We ran r2SCAN meta-GGA on LaMnNiSi₂ (P4/nmm, tetragonal) and found that its shear elastic modulus is 68 GPa and its tensile modulus is 168 GPa.
We ran r2SCAN meta-GGA on Li₅Fe₂N₄ (I222, orthorhombic) and found that its shear elastic modulus is 68 GPa and its tensile modulus is 164 GPa.
We ran r2SCAN meta-GGA on TaNb2 (I4/mmm) and found that its shear elastic modulus is 41 GPa and its tensile modulus is 114 GPa.
When YHfNi₂Si₂ (P6̄m2, hexagonal) is calculated with r2SCAN meta-GGA, the shear elastic modulus is 84 GPa and the tensile modulus is 210 GPa.